First-principles data

With r2SCAN + T-matrix and Boltzmann transport, we obtain for Mn on C's site in C (Fd-3m) (charge -1, no free-carrier scattering, 1e20 defects/cm³, 300 K, relaxation-time approximation) (remark: this method missed its lab check on dopants that give free carriers) a vibrational frequency below which modes carry 50% of the phonon heat flux of 5.4 THz and a phonon MFP Λ at κ_cum/κ_L = 50% of 950 nm.
Calculations on Be on the Hf site in monoclinic hafnium dioxide (BTE-RTA, T = 300 K, n_def = 1 × 10^20 cm^-3, charge q = -2, Be relaxed into a vacancy–Be_i-like complex, phonon–electron scattering omitted) with PBEsol (partly with r2SCAN force constants) + T-matrix and Boltzmann transport (remark: the same calculation in r2SCAN missed its lab check on dopants that give free carriers; the defect's scattering is probably a little low; the host's anharmonic force constants fit less well than usual) yield a vibrational frequency below which modes carry 50% of the phonon heat flux of 2.1 THz and a phonon MFP Λ at κ_cum/κ_L = 50% of 30 nm.
Calculations on F on the C site in 3C-carborundum (charge state +3, free-carrier scattering neglected, defect concentration 1 × 10²⁰ cm⁻³, T = 300 K, RTA) with r2SCAN + T-matrix and Boltzmann transport (remark: this method missed its lab check on dopants that give free carriers; the defect's scattering is probably a little low; rough, as a distortion around the defect is nearly unstable) yield a vibrational frequency below which modes carry 50% of the phonon heat flux of 2.7 THz and a phonon MFP Λ at κ_cum/κ_L = 50% of 610 nm.
Calculations on substitutional Ge in diamond cubic elemental silicon (neutral defects, 1 × 10²⁰ cm⁻³, 300 K, RTA) with HSE06 (partly with r2SCAN force constants) + T-matrix and Boltzmann transport (remark: the same calculation in r2SCAN missed its lab check) yield a vibrational frequency below which modes carry 50% of the phonon heat flux of 1.7 THz and a phonon MFP Λ at κ_cum/κ_L = 50% of 1400 nm.